| Formula | Symmetry | System | Functional | Remark | Result |
|---|---|---|---|---|---|
| tetragonal CaFeIrSi₂ | I4̄m2 | - | r2SCAN | - | B_0 123 GPa |
| Zn2InAlS5 | P3m1 | - | optB86b-vdW | - | magnetization M 0.00 μ_B/atom |
| monoclinic GaZr₃N₅ | C2/m | - | r2SCAN | - | atomic volume 13.0 Å³ per atom |
| Gd4O5 | C2 | - | r2SCAN | - | magnetization M 3.33 μ_B/atom |
| LaZnPO | P4/nmm | (103) surface | r2SCAN | may be polar | γ_surf 0.94 J/m2 |
| monoclinic Sc₂NiCu | P2₁/m | (201) surface plane, spin-paired calculation | r2SCAN | - | γ_surf 1.52 J/m2 |
| Y3InN4 | Pmn21 | - | r2SCAN | - | ΔE_f -1.47 eV per atom |
| orthorhombic Cs₂SrHgBi₂ | Pmc2₁ | (120) surface plane | r2SCAN | - | γ_surf 0.27 J/m2 |
| orthorhombic BaSn₂O₅ | Cmmm | - | r2SCAN | - | mass per unit volume 6.90 g/cc; signed distance to the hull of all other phases (positive above) 117 meV per atom; crystal binding energy relative to isolated atoms 4.97 eV per atom |
| rhombohedral Ca₂Y₂O₅ | R3̄m | - | r2SCAN | - | mass per unit volume 4.50 g/cc; signed distance to the hull of all other phases (positive above) 60 meV per atom; crystal binding energy relative to isolated atoms 6.48 eV per atom |
| trigonal LiSbS₂ | P3̄m1 | - | r2SCAN+rVV10 | - | ΔE_f -0.71 eV per atom |
| Li2BaGe | Pmmn | - | r2SCAN | - | atomic volume 25.1 Å³ per atom |
| rhombohedral Fe₃AlC | R3̄m | double counting: fixed, bands: r2scan, kelvin: 600 | r2SCAN+DMFT at 600 K with a fixed double counting | - | DMFT magnetic-ion character of the band-edge states (lesser of the two edge values, 0 if there is no gap or a broad band defines it) 0.00 % |
| trigonal TiTaC | P3m1 | - | r2SCAN | - | calculated bandgap energy 0.00 eV |
| tetragonal SrCe₂Se₄ | I4̄2d | (321) surface plane | r2SCAN | - | γ_surf 0.62 J/m2 |
| triclinic GaNbWS₅ | P1 | spin-paired calculation | r2SCAN+rVV10 | - | mass per unit volume 5.42 g/cc; crystal binding energy relative to isolated atoms 5.17 eV per atom; density of states at the Fermi level 0.344 per eV per atom |
| tetragonal Fe₅Be₅GaSi₄ | I4 | - | r2SCAN | - | G 93 GPa; modulus of elasticity 241 GPa |
| monoclinic Zn₃O | Pc | - | r2SCAN | - | ΔE_f -0.77 eV per atom |
| rhombohedral Sr₇LaTi₂V₆O₂₄ | R3̄m | u: 5.7, double counting: following, bands: r2scan, kelvin: 600 | r2SCAN+DMFT at 600 K with U = 5.7 eV, paramagnetic | - | calculated paramagnetic-phase band gap from dynamical mean-field theory 0.0 eV; largest screened local moment along one axis from paramagnetic DMFT 0.61 Bohr magnetons; largest single-axis instantaneous local moment from dynamical mean-field theory 1.60 Bohr magnetons |
| Cs3Eu2Cl9 | P-3m1 | - | r2SCAN+rVV10 | the magnetic order is undecided | magnetization M 0.86 μ_B/atom |
| triclinic Ag₄NiTe₄ | P1̄ | - | r2SCAN+rVV10 | - | atomic volume 22.7 Å³ per atom |
| tetragonal CrCoAl₂ | P4/mmm | - | r2SCAN | - | mass per unit volume 5.27 g/cc; signed distance to the hull of all other phases (positive above) 29 meV per atom; crystal binding energy relative to isolated atoms 4.20 eV per atom; density of states at the Fermi level 0.27 per eV per atom |
| orthorhombic Fe₂SBr₂ | Cmcm | - | r2SCAN+rVV10 | - | ΔE_f -0.61 eV per atom |
| Sr2MgO2(SO4) | P21 | - | r2SCAN | - | atomic volume 13.8 Å³ per atom |